IrO₂ in No. 136, bound B–vacancy pair, with the vacancy on the Ir site,, B next to 3 O by r2SCAN (remark: not checked against measurements) → vacancy trapping energy of interstitial boron neglecting zero-point energy (positive when trapping is favorable) 4.78 eV, vacancy trapping energy of interstitial boron with zero-point correction (positive when trapping is favorable) 4.77 eV
gaseous BMe2Et, name: ethyldimethylborane by binary-encounter-Bethe (BEB) theory on G0W0 levels//ωB97X-D3(BJ) (remark: not checked against measurements) → total ionization cross section at an incident electron energy of 100 eV 14.2 Å², total ionization cross section at an incident electron energy of 200 eV 11.1 Å², total ionization cross section at an incident electron energy of 500 eV 6.38 Å², total ionization cross section at an incident electron energy of 1000 eV 3.84 Å²
BPSG (Si₂₈B₆P₄O₇₅ model, Si:B:P = 14:3:2), reaction B-O + H2S → B-SH + H-O of one molecule with one B-O bond, at one 1.37 Å bond picked for a low transition state, with the attacked B bonded to 3 O, and the leaving O to 1 B and 1 Si at an angle of 127° to the bond, in the product by r2SCAN+rVV10 (remark: the glass is a bond-switching model) → distance between the attacked B and the leaving O 2.41 Å, interatomic distance from the attacked B center to the S of the reacting molecule 1.82 Å, d(S_molecule–H_transferred) 3.40 Å, O(leaving)–H(transferred) distance 0.97 Å
Si2N2O, recoiling O atom, sinoite structure, axes c < b < a, bonded to 2 Si, 200-atom cell at 0 K, kicked about 3° off [001], 79° from pointing at a bonded neighbour, on a line that passes 0.2 Å from the O atom 4.8 Å ahead, one trajectory after a recoil of 17.2 eV by PBEsol on r2SCAN geometries (remark: not checked against measurements) → total formation energy of the relaxed residual defects 7.91 eV
clean Cu(111), adsorbed product of the step NH3 → NH2* + H* (NH3 dissociates at a bond to H), coverage 1.14 per nm² by r2SCAN on r2SCAN+rVV10 geometries (remark: the product may have lower forms) → work function Φ of the adsorbate/substrate system 4.42 eV
p(2×2)-O/Ir(111) (0.25 ML, fcc hollow), F atom (bonded to S; F-S 1.57 Å; one of 2 alike) of intact adsorbed SF4, coverage 0.98 per nm² by PBEsol ΔSCF on r2SCAN+rVV10 geometries (remark: not checked against measurements; at best metastable, as a reacted form is lower) → ΔEB(F 1s) + Φ(adsorbate-free surface), relative to gaseous SF₄ F bonded to S at 1.56 Å -3.09 eV
Nb, substitutional Y impurity by RPBE (remark: the same calculation in PBEsol missed its lab check) → principal value of the isotropic elastic dipole tensor, P (positive = expansive) 10.4 eV
monoclinic Ga₂O₃, Rh substituting for Ga, on the Ga site with 6 O neighbours at a mean 2.00 Å, net spin 2 μB at charge +2 and 1 μB at charge +1 by HSE06 (remark: such energies were too low in their lab check) → photon energy of vertical emission on electron capture at charge +2, if radiative 3.16 eV